First-principles data

Formula & Symmetry & Functional & Volume [Å³ per atom] \\
\hline
Mo1 W3 & Cmmm, no. 65 & r²SCAN+D3(BJ)-ATM & 15.7 \\
Cd1 Hf1 Pd6 & P4/mmm, no. 123 & PET-OMat-S (machine-learned potential) & 16.3 \\